r2SCAN gives Cu3TiTe2S2 [Cmm2] a C_abs/V of a small sphere in water (400–700 nm) of 9.3 μm²/μm³ and a C_abs/V of a small sphere in water (700–1350 nm) of 9.2 μm²/μm³. r2SCAN gives rhombohedral MgCu3Rb2F12 [No. 166] a first-neighbor distance r(Cu–F) of 1.87 Å, a first-neighbor distance r(Mg–F) of 1.97 Å and a first-neighbor distance r(Rb–F) of 3.03 Å. r2SCAN predicts that the 193Ir Mössbauer spectrum of triclinic AgIrLa3 [No. 2] has an Ir Mössbauer isomer shift with respect to iridium metal of 3.03 mm/s. r2SCAN gives triclinic Ga2Ce4O4S5 [No. 1] a plasma frequency of 0.48 eV, an rms electron group velocity at EF of 0.46 ×10⁵ m/s, a ρ0λ product of 106 ×10⁻¹⁶ Ω m², a smallest intraband plasma frequency of 0.33 eV, a ħω_p (max) of 0.57 eV and an electrical resistivity times electron mean free path (ρ·λ) for transport along the best axis of 81.2 ×10⁻¹⁶ Ω m². r2SCAN predicts that SrRhIrB2 [I-4m2] has a 450 nm reflectance of 36 %, a 550 nm reflectance of 36 %, a 633 nm reflectance of 37 % and a 650 nm reflectance of 37 %. r²SCAN+U predicts that monoclinic CrRaF6 [No. 12] has a magnetic ordering (Curie) temperature of 3.3 K, a TMF of 4.5 K, a Curie-Weiss temperature θCW of 4.5 K, a magnon energy bandwidth of 2.2 meV, a spin wave stiffness parameter Dsw of 4.7 meV Å² and an A_exch of 0.03 pJ/m. r²SCAN+U predicts that tetragonal VTaGaO6 [No. 102] has a Ga 4s orbital occupancy per atom of 0.5, a DOS-weighted average of E − E_VBM over occupied Ga 4s states of -6.71 eV, a Ga 4p orbital occupancy per atom of 0.7, a DOS-weighted average of E − E_VBM over occupied Ga 4p states of -4.85 eV, a Ta 5d orbital occupancy per atom of 2.2 and a DOS-weighted average of E − E_VBM over occupied Ta 5d states of -4.59 eV. r2SCAN predicts that V6Mo5Pt [Immm] has an imaginary part of the interband dielectric function at 3 eV of 25 and an imaginary part of the interband dielectric function at 5 eV of 12.